Calculated properties

Mg at the Σ5 (210)[001] symmetric tilt grain boundary in fcc Cu (one solute atom per 0.86 nm²) was studied in r2SCAN (remark: not checked against measurements), where its segregation energy to the free surface, referenced to a substitutional solute in bulk Cu, most favourable site on either fracture surface (negative favours segregation) equals -0.95 eV.